DFT results

clean GaN(10-10), reaction Al (adatom) + Ga (top layer) → Al (top layer) + Ga (adatom) (incorporation of an adatom), 1.32 nm² cell by r2SCAN+rVV10 => average bond length between the Al adatom and the host atoms 2.67 Å, average bond length between Al in the topmost layer and the host atoms 1.82 Å
clean Si(001)-2×1, with its top layer of Ge, reaction Al (adatom) + Ge (top layer) → Al (top layer) + Ge (adatom) (incorporation of an adatom), 2.36 nm² cell by r2SCAN+rVV10 (remark: includes a rearrangement of the surface) => average bond length between the Al adatom and the host atoms 2.59 Å